First-principles data

ZrW4Mo5 (P4/mmm, tetragonal) by GGA-PBEsol => energy of formation -0.03 eV/atom